Simulation summary

Within HSE, the WRhPtNi(100) surface (I-4m2) (slab thickness = 7.6 Å) is found to have a vacuum work function of 5.0 eV. Ca2CoMoO6 (I4/m) was studied in GGA-PBEsol, where its magnetization M equals 0.3 μ_B/atom. Within r²SCAN, a neutral vacancy on the Al sublattice (VAl) (next to 11 Al, 1 Cu, 1 Ir and 2 Pt) in IrPt2CuAl8 (C222) (36-atom supercell, referenced to the pure elements) is found to have an energy of formation of 1.3 eV. Within r²SCAN, Y4Al3GaO12 (P-1) (remark: doubtful) is found to have a CBM effective mass of 1.67 m0. A neutral vacancy on the Al sublattice (VAl) (site 1 of 3) in InGa3Al4As8 (C2) (32-atom supercell, referenced to the pure elements) was studied in HSE (remark: doubtful: it includes the strain energy of another functional's geometry), where its energy of formation equals 4.6 eV. the Nb2WTiO8(010) surface (Cmmm) (slab thickness = 10.3 Å) was studied in r2SCAN+rVV10, where its vacuum work function equals 4.1 eV. Ag (Cmcm) was studied in r²SCAN, where its electronic DOS in a window of about ±0.4 eV centered on the Fermi energy equals 0.262 states/eV per atom. Within r2SCAN+SOC, Pd2Cu3Ga8 (Cmmm) is found to have a calculated band gap Eg of 0.0 eV.